compound  symmetry  system  functional  mean outward NN displacement Δr around the defect [Å]  maximum change in position of a host atom [Å]
CdHgZnTe3  P3m1  neutral Hg vacancy, 24-atom cell  GGA-PBEsol  -0.302  0.306
Cd3SeTe2  Pm, monoclinic  neutral Te antisite on the Se site (site 2 of 2), cell size N_atoms = 24  GGA-PBEsol  0.115  0.130
RuIr2VO8  Cmm2, orthorhombic  neutral vacancy on the O sublattice (site 3 of 4), cell size N_atoms = 24  GGA-PBE  -0.147  0.234
InGa3O6  Cm  neutral Ga vacancy (site 3 of 3), 30-atom cell  GGA-PBE  0.130  0.223